Compound & Symmetry & System & Theory & Remark & Result \\
\hline
Na6LaSb3 & Immm & - & strained cells' stresses (r2SCAN) & - & longitudinal modulus, as AMSET was given it 57 GPa \\
Be2In2Al2SeS7 & P1 & bands: hse06, direction: fastest, kelvin: 300, field: 100, length: 50 & ensemble Monte Carlo (on r2SCAN's valleys corrected by HSE06) & - & maximum drift velocity of electrons 1.41 10⁷ cm/s; field at which electrons reach 90% of their maximum velocity 100 kV/cm; fall of the electrons' velocity between the field of its maximum and twice that field 17 %; drift velocity of electrons at 100 kV/cm 1.27 10⁷ cm/s; mean energy of electrons at 100 kV/cm 0.091 eV; mean velocity of electrons over their first 50 nm at 100 kV/cm 1.22 10⁷ cm/s \\
(NO)(PF6) & Pc & - & r2SCAN+rVV10 & - & formation energy -2.1 eV per atom \\
(001)-oriented Zn4Sb2Te3 surface & No. 18 & - & r2SCAN+rVV10 & - & surface energy 0.5 J/m² \\
CdSiO3 & P21/c & temperature: 300 & Boltzmann equation in r2SCAN & - & mean width of the phonons, as a share of their frequency, in r2SCAN at 300 K 3.5 %; share of the lattice thermal conductivity that is tunnelling between modes in r2SCAN at 300 K 30 % \\
DyAl2C2 & No. 164 & - & r²SCAN & - & width of the clear window above the lowest plasmon 0.01 eV; width of the hyperbolic range of photon energy 1.48 eV; chroma C* 12; lightness L* 57; redness a* 10; yellowness b* 6 \\
Zr3TiN4 & No. 12 & - & r2SCAN with the coupling to phonons & - & Sommerfeld coefficient γ in r2SCAN, with any correction for spin-orbit coupling 12.62 mJ/(mol K²) \\
(110)-oriented full-Heusler Ru2MnGe surface & - & - & r²SCAN & - & work function 4.6 eV \\
(001)-oriented Ba5Sn3 surface & No. 140 & - & r²SCAN & - & work function 3.2 eV \\
Ra2Pb & Pnma & - & HSE06 & - & magnetic moment 0.0 μB per atom \\
LuTaN2 & P63/mmc & - & r²SCAN & - & density 13.80 g/cm³; energy above competing phases -13 meV/atom; cohesive energy 7.19 eV/atom; states at Fermi level 0.01 per eV per atom \\
TiTa2SbTe6 & Fmm2 & temperature: 600, bands: hse06, doping: 21 & Boltzmann transport at a constant relaxation time (r2SCAN's bands fitted to HSE06's, with spin-orbit coupling) & - & Seebeck coefficient with 10²¹ electrons per cm³ at 600 K from the bands alone -58 μV/K; conductivity mass with 10²¹ electrons per cm³ at 600 K 1.03 mₑ; complexity factor with 10²¹ electrons per cm³ at 600 K 0.9; peak power factor with electrons at 600 K for 10 fs 23.2 μW/(cm K²); peak power factor with electrons at 600 K for 10 fs along the best axis 26.5 μW/(cm K²); ratio of the best axis's peak power factor with electrons at 600 K to the worst axis's at that doping 1.5 \\
Mg2ZnAs2 & No. 142 & temperature: 300 & Boltzmann equation in PET-MAD, on a structure that the potential relaxed and DFT didn't & - & mean lattice thermal conductivity at 300 K by the Boltzmann equation in a learned potential 0.92 W/(m K); lattice thermal conductivity in its best direction at 300 K by the Boltzmann equation in a learned potential 0.98 W/(m K); lattice thermal conductivity in its worst direction at 300 K by the Boltzmann equation in a learned potential 0.81 W/(m K); ratio of the best direction's lattice thermal conductivity to the worst's at 300 K by the Boltzmann equation in a learned potential 1.21; mean lattice thermal conductivity with one isotope of each element at 300 K by the Boltzmann equation in a learned potential 0.92 W/(m K); mean width of the phonons, as a share of their frequency, at 300 K by the Boltzmann equation in a learned potential 3.92 % \\
Nb6InSn & Pm-3 & - & GGA-PBEsol & - & density 9.03 g/cm³; energy above competing phases 20 meV/atom; states at Fermi level 1.72 per eV per atom \\
Bi6Mo2TeO18 & No. 1 & - & r²SCAN & - & computed band gap 2.0 eV \\
(0001)-oriented ZnAs2Br2 surface & No. 166 & - & r2SCAN+rVV10 & - & surface energy 0.1 J/m² \\
MoB4 (molybdenum tetraboride) & No. 194 & (10-10) face & r²SCAN & - & work function 5.3 eV \\
FeSbSe & No. 14 & - & r2SCAN+rVV10 & - & magnetic moment 0.0 μB per atom \\
LiScPt & Cmcm & (001) surface & r2SCAN+rVV10 & - & work function 3.2 eV \\
Co3Be13Al2 & No. 119 & - & r²SCAN & - & density 3.78 g/cm³; energy above competing phases 6 meV/atom; cohesive energy 4.19 eV/atom; states at Fermi level 0.20 per eV per atom \\
Cu2HgSnTe4 & No. 82 & - & r2SCAN+rVV10 & - & magnetic moment 0.0 μB per atom \\
TiW3Re4 & Im-3m & - & r²SCAN & - & magnetic moment 0.0 μB per atom \\
SrSb2Te10 & C2221 & - & r²SCAN & - & volume 38 Å³ per atom \\
TiNi2In2 & No. 164 & - & r²SCAN & - & formation energy -0.3 eV per atom \\
(021)-oriented Hg2AuPO4 surface & No. 55 & - & r²SCAN & - & surface energy 0.4 J/m² \\
Be4SiC3 & P-4m2 & - & r²SCAN & - & magnetic moment 0.0 μB per atom \\
CuTa3O8 & No. 189 & - & r2SCANh & without LO-TO splitting & highest zone-center phonon 871 cm⁻¹ \\
NbReSe4 & Pmma & temperature: 300 & r2SCAN+rVV10 & - & lattice thermal conductivity in its best direction at 300 K by the Boltzmann equation in r2SCAN 36.09 W/(m K); mean lattice thermal conductivity with one isotope of each element at 300 K by the Boltzmann equation in r2SCAN 24.88 W/(m K); share of the heat-carrying phonons' scattering that is by four-phonon collisions at 300 K by the Boltzmann equation in r2SCAN 2.6 %; free path beyond which half of the heat is carried at 300 K by the Boltzmann equation in r2SCAN 113.4 nm; lattice thermal conductivity along a at 300 K by the Boltzmann equation in r2SCAN 2.44 W/(m K); lattice thermal conductivity along b at 300 K by the Boltzmann equation in r2SCAN 36.09 W/(m K) \\
LiRhGeO4 & Imma & - & r²SCAN & - & formation energy -1.7 eV per atom \\
Rb2BeI4 & P21/m & - & r2SCAN+rVV10 & - & magnetic moment 0.0 μB per atom \\
Sc3SiSe2 & Immm & - & r²SCAN & - & computed band gap 0.0 eV \\
Bi2Te3-type In2Te3 & R-3m & - & r2SCAN, from the optical spectrum & - & plasma energy of the free electrons 2.80 eV \\